DFT results

CH3C(CH)CH2* on the N-terminated ε-TaN(10-11) surface by rev-vdW-DF2 → Bader charge on the adsorbate (net) -1.38 e, ΔΦ upon adsorption (1 adsorbate per 1.12 nm²) -0.02 eV, highest unscaled harmonic adsorbate frequency ω_max 3048 1/cm
reduced-density amorphous InGaZnO4 (ρ = 5.53 g cm⁻³), O atom (bonded to 2 In, 1 Ga and 1 Zn; 3.22 Å from the defect) at an O vacancy (charge 0; the missing O was bonded to 1 In, 1 Ga and 1 Zn; nearest metals Zn at 2.2 Å, In at 2.2 Å, Ga at 2.6 Å, Zn at 3.2 Å and Zn at 3.3 Å) by DFT (r2SCAN) (remark: not checked against measurements; a learned potential made the glass; it may ionize in a larger cell; with the core hole its sign may differ) → initial-state O 1s core-level shift (CLS) from the mean O binding energy in the defect-free film 0.08 eV, initial-state O 1s core-level binding energy shift relative to the same atom in the defect-free structure -0.19 eV
bare Mo(110) surface, Mo atom (bonded to 6 C, and to Mo of the surface) of intact adsorbed Mo(CO)6, adsorption density 0.89 nm⁻² by PBEsol ΔSCF on r2SCAN+rVV10 geometries (remark: its lab check passed, but had no case like this; partly dissociated, with a bond stretched by over 18%; less sure for a transition metal in a compound) → Mo 3d5/2 binding energy (referenced to the Fermi level, calibrated to one measured line) 228.02 eV, molybdenum 3d5/2 core-electron binding energy shift (ΔCEBE) from the same level in the substrate 0.12 eV
InAs:Be (F-43m, N_Be = 2.8×10²⁰ cm⁻³, 1.56% of In sites), neutral dopant repeated periodically, cell clamped at the dopant-free r2SCAN+rVV10 lattice, SO coupling ignored by TASK on r2SCAN geometries (remark: not checked against measurements) → number of free holes contributed by each dopant atom 1
zinc-blende AlP (space group F-43m), boron on the phosphorus site by r2SCAN with HSE06 band edges → ZPL energy for hole capture by the -2 charge state 1.46 eV, Franck–Condon relaxation energy on hole trapping by the -2 charge state 0.35 eV, mean phonon energy ħω for hole capture at q = -2 41 meV, lower-bound estimate of the Huang–Rhys parameter S for hole trapping in charge state -2 8.5, classical NMP hole-capture barrier (initial charge state -2) 0.90 eV, luminescence band width at 300 K for capture of a hole by the defect with charge -2 0.34 eV
unsupported w-AlN(0001) film (P6_3mc, 4 cation layers), 2×2 cell, with 1 × (N³⁻ added on the positive face and N³⁻ taken off on the negative face) per 33 Å² cell by r2SCAN on r2SCAN+rVV10 geometries (remark: not checked against measurements; unsure, as the film's gap is nearly or fully closed in r2SCAN+rVV10; rough, as the bare film leaves this phase) → reaction energy per pair of charges placed on the surfaces, relative to the clean slab (negative if favourable) 4.559 eV
beta-Si3N4 (space group P63/m), Os on Si's site, net spin 1 μB at charge -5 and 0 μB at charge -6 by HISS (remark: an unsure charge correction; such values missed their lab check) → vertical excitation energy from the defect level to the CBM, initial charge state -6 1.23 eV, vertical transition energy for radiative hole capture, initial charge state -6 5.40 eV
pristine Cu(111), reaction benzotriazole → C6H5N3* (with its ring open), 0.88 nm² periodic slab model by RPBE//r2SCAN+rVV10 (remark: r2SCAN+rVV10 missed its lab check on barriers) → activation barrier from the adsorbed state 1.38 eV, E_TS relative to the separated reactants 1.85 eV
m-HfO2, hydrogen on the oxygen site, O_3c site, defect charge +1, N_def = 1×10²⁰ cm⁻³, scattering by carriers omitted by r2SCAN + T-matrix and Boltzmann transport (remark: this method missed its lab check on dopants that give free carriers; the defect's scattering is probably a little low; the host's anharmonic force constants fit less well than usual) → avg. phonon-defect scattering rate (ΔIFC only, f = 1.5 THz) 1.2 ns⁻¹, avg. phonon-defect scattering rate (ΔIFC only, f = 2 THz) 4.5 ns⁻¹, avg. phonon-defect scattering rate (ΔIFC only, f = 3 THz) 18 ns⁻¹, avg. phonon-defect scattering rate (ΔIFC only, f = 4 THz) 26 ns⁻¹, avg. phonon-defect scattering rate (ΔIFC only, f = 6 THz) 55 ns⁻¹, avg. phonon-defect scattering rate (ΔIFC only, f = 8 THz) 81 ns⁻¹
a-SiO2 (4.1 OH/nm²), reaction [CH3O3S]* + HfCl4 → Cl* + [CH3O3S]HfCl3 at a full inhibitor layer of methanesulfonic acid (bound by MeSO3H + OH* → CH3SO3* + H2O; 3.4 per nm²), 1.45 nm² periodic slab model by ωB97M-V//r2SCAN+rVV10 (remark: not checked against measurements; one patch of a glass that a learned potential made; the slab has a lower form) → E_TS relative to the separated reactants -0.22 eV, activation barrier from the adsorbed state 1.29 eV, reaction energy with the products still adsorbed, referenced to the separated reactants -0.97 eV, ΔE_r for non-interacting reactants going to non-interacting products 0.46 eV
TiN(100) (bare) versus OH-terminated a-Al2O3 at 7.2 per nm², initial uptake of bis(tert-butylimido)bis(dimethylamido)molybdenum after the inhibitor butanal (100 Pa; a full layer wherever it stays), under 10 Pa of precursor by transition-state theory on rev-vdW-DF2//r2SCAN+rVV10 (no better than guessing on published processes) (remark: this method missed its lab check on sticking probabilities; first steps on ideal surfaces, not a film's selectivity; one patch of a glass that a learned potential made; the slab has a lower form; this approach missed its lab check on selectivity; uptake on Al2O3 is rough; uptake on TiN(100) is rough) → log₁₀ of the uptake-rate ratio of TiN(100) to Al2O3 at 150 °C -62.6
gas-phase dissociative ionization e⁻ + MoF5(NHtBu) → MoF4(NHtBu) + F⁺ + 2 e⁻ by PBE0-D3(BJ)//ωB97X-D3(BJ) (remark: not checked against measurements) → thermochemical reaction threshold ΔE(0 K) 20.56 eV
reaction RuOF4* + Al* → RuOF3* + AlF* on the Ru(0001) surface by rev-vdW-DF2 (remark: this method missed its lab check; a lower minimum lies just before the saddle; further bonds break past the saddle; the top lies below the separated reactants or products) → E_a relative to separately adsorbed reactants -0.71 eV
P substituting for Ti at the coincidence interface of C54 TiSi2(001) with Ti-terminated TiN(111), substituting on the most open Ti site, one solute atom per 1.38 nm², matched at 7:19 surface cells, rotated by 4.2°, TiN strained by -3.1% and -3.6%, with a the shortest axis and c the longest by DFT (r2SCAN) (remark: not checked against measurements; an idealized interface, with no sites tried inside the TiN; the host has moments that may be an artifact; the interface was relaxed in a higher electronic state) → ΔE_seg from a substitutional site in bulk TiSi2 (negative = attractive) -3.68 eV
zircon-type HfO4Si, interstitial sodium, in the lowest-energy configuration along its migration path by DFT (r2SCAN) (remark: not checked against measurements) → defect relaxation volume in charge state +1 at E_F = E_VBM 7.9 Å³, relaxation volume for q = +1, E_F at the CBM 11.8 Å³
amorphous Ga-Zn oxide (Ga:Zn = 1:5), Zn atom (neighbours O at 1.93, 1.94, 1.94 and 2.13 Å; nearest metal Zn at 2.87 Å; 7.24 Å from the defect) at an O vacancy holding one H (charge 0; as H on metal; the missing O was bonded to 1 Ga and 2 Zn; nearest metals Zn at 1.8 Å, Zn at 2.1 Å, Zn at 2.7 Å, Zn at 2.8 Å and Ga at 2.8 Å) by HSE06 on r2SCAN geometries (remark: not checked against measurements; a learned potential made the glass; the structure isn't a minimum in HSE06; the isotropic part lacks core polarization; this form is never the stable one in HSE06) → A_iso(⁶⁷Zn) 5.9 MHz, principal value of A(⁶⁷Zn) with the smallest magnitude 5.1 MHz, intermediate-magnitude principal value of the ⁶⁷Zn hyperfine tensor 5.3 MHz, ⁶⁷Zn HFC tensor principal value of greatest magnitude 7.3 MHz
adsorbed Al(CH3)3I on the Al-terminated γ-TiAl(110) surface by optB88-vdW//rev-vdW-DF2 (remark: the same calculation in rev-vdW-DF2 missed its lab check) → ΔE_f [Al(s), CH4(g), HI(g), H2(g) reference] -0.44 eV
Si0.5Ge0.5(100)-(2×1) with its dimer atoms each bearing one Cl, etch step Cl2(g) → Cl (held as an anion, near the surface but with no covalent bond to it) + Cl (on the site's own Ge and its neighbour Si), with the surface's Ge-Si (the named bond) parted (the first reaction of Cl2 near the Ge-Si dimer bond of (*Si)2(*SiCl)GeCl), starting geometry around one Si atom: Si-Cl bond of 2.04 Å, Si-Ge bonds of 2.38, 2.39 and 2.46 Å, in a cell of 1.22 nm² by r2SCAN+rVV10 (remark: this method missed its lab check on barriers; another bond may react more easily; one random arrangement of the alloy) → activation energy from the adsorbed state 0.54 eV, transition state energy with respect to the separated reactants 0.33 eV, reverse activation energy 0.62 eV, overall activation barrier (maximum energy increase from any state to a subsequent one) 0.54 eV
a-InGaO (In:Ga = 3:1), O atom (bonded to 4 In at 2.12 to 2.40 Å), no defects, quench #4 by LAK on r2SCAN geometries (remark: such values missed their lab check; a learned potential made the glass) → oxygen-17 quadrupolar coupling C_Q -2.70 MHz
reaction RuO3F2(g) + e⁻ → RuO2F2⁺(g) + O(g) + 2e⁻ by PBE0-D3(BJ)//ωB97X-D3(BJ) (remark: not checked against measurements) → thermochemical reaction threshold ΔE(0 K) 12.70 eV
gas-phase reaction Fe(hfac)2 → Fe(hfac) + hfac, hfac: hexafluoroacetylacetonato by a collision-limit estimate on r2SCAN-D4//PBE0-D3(BJ) (remark: not checked against measurements; a ground state's spin is unsure) → upper bound on log10(k∞/s⁻¹) at 200 °C -35.2, upper bound on log10(k∞/s⁻¹) at 300 °C -25.3, upper bound on log10(k∞/s⁻¹) at 400 °C -18.3
TiO2 (amorphous), reaction Ti-O + H2O → Ti-OH + H-O of one molecule with one Ti-O bond, attack at the Ti of one TiO6 unit, 2.02 Å bond taken as typical, leaving O shared by 3 Ti at 101° and 138° to this bond by transition-state theory on r2SCAN+rVV10 (remark: not checked against measurements; a learned potential made the glass; other bonds change too; the search is unsure in glasses with a metal; rough, as the saddle's unstable mode wasn't resolved; the attacked bond doesn't fully break; a higher saddle may lie on the way; no tunnelling or back reaction) → log10 of the reaction rate per bond in s⁻¹ at 400 °C, in equilibrium with the gas at 1 bar -6.6, log10 of the reaction rate per bond in s⁻¹ at 900 °C, in equilibrium with the gas at 1 bar -1.9
transition state for diffusion of O into the Si-terminated C54-TiSi2(111) surface, axes a < b < c, 1.5 O atoms/nm², between its most stable site on the surface and that up to 2.15 Å deep by rev-vdW-DF2 (remark: the clean surface is partly reconstructed) → O height above the topmost atoms of the clean surface -1.38 Å, nearest O–Si separation 1.81 Å, nearest O–Ti separation 1.95 Å, q_Bader(O) -1.53 e
cyclopentadienyl detachment step on Al–Ir-terminated IrAl(110) (Al(CH3CH(CH2)CH3)2(Cp)* → Al(CH3CH(CH2)CH3)2* + (Cp)*) by harmonic transition-state theory on rev-vdW-DF2 (remark: this method missed its lab check on barriers) → log10(k_f/s⁻¹) at 200 °C 10.4, log10(k_f/s⁻¹) at 300 °C 11.0, log10(k_f/s⁻¹) at 400 °C 11.4, common logarithm of the rate constant of the back reaction in s⁻¹ per site, at 300 °C and unit coverages 9.0, log10 of the probability of reaction per surface impingement from the gas at 300 °C 0.0
Si (space group Fd-3m), C substituting for Si at the 30° Shockley partial, Burgers vector 1/6⟨112⟩, line along ⟨110⟩, glide plane (111), core structure: glide set, with its core atoms paired along the line, one defect per 15.4 Å of line by HSE06 on r2SCAN geometries (remark: the same calculation in r2SCAN missed its lab check) → binding energy to the dislocation (positive = attractive) at a Fermi level 0.16 eV above the VBM 0.66 eV, binding energy to the dislocation (positive = attractive) at a Fermi level 1.11 eV above the VBM 0.66 eV
the gas-phase dissociation CoI(CO)2 → Co(CO)2 + I by r2SCAN-D4//ωB97X-D3(BJ) (remark: not checked against measurements; the double hybrid and the other functionals disagree) → dissociation energy at 0 K 2.74 eV
the gas-phase dissociative electron attachment e⁻ + SrH → Sr + H⁻ by PBE0-D3(BJ)//ωB97X-D3(BJ) (remark: not checked against measurements) → thermochemical reaction threshold ΔE(0 K) 1.17 eV
AlNi (space group Pm-3m), free-standing (100) nanofilm (thickness 0.72 nm), 5 atomic planes, Al termination on each side, ordered Cl adsorption on the top surface at 6.1 atoms nm⁻², [011] transport at 300 K by DFT (r2SCAN) (remark: not checked against measurements) → width-normalized ballistic conductance at ΔE_F = -0.2 eV 8.91 G₀/nm, width-normalized ballistic conductance at ΔE_F = -0.1 eV 8.05 G₀/nm, width-normalized ballistic conductance at ΔE_F = +0.1 eV 8.61 G₀/nm, width-normalized ballistic conductance at ΔE_F = +0.2 eV 9.24 G₀/nm
fragmentation of gaseous Ag(O2CH) into Ag⁻ and O2CH upon electron attachment by ωB97M-V//ωB97X-D3(BJ) (remark: not checked against measurements) → thermochemical reaction threshold ΔE(0 K) 2.20 eV
4H-SiC (space group P63mc), interstitial Ti, 4H polytype, charge +1, spin 3/2, about C3v symmetry by DD-PBE0 on HSE06 geometries → spin population summed over all C atoms 0.76 electrons, spin population summed over all Si atoms 0.76 electrons, spin population summed over all Ti atoms 1.48 electrons
gaseous OsS2, name: osmium disulfide by ωB97M-V//ωB97X-D3(BJ) (remark: not checked against measurements; spin-contaminated) → ionization energy without geometry relaxation 8.83 eV
Ge(100)-(2×1), with one OH and one H on each dimer, and every OH on the same side of the row, reaction O-H* + SiMe3(NMe2) → O-SiMe3* + HNMe2 (first ligand exchange), 1.28 nm² cell by r2SCAN+rVV10 (remark: this method missed its lab check on barriers) → activation energy from the adsorbed state 0.68 eV, E_TS relative to separated reactants -0.16 eV, reverse barrier height with respect to the products in their adsorbed state 1.12 eV, max(E_j − E_i) over all states i and later states j of the reaction path, including the desorbed state 0.68 eV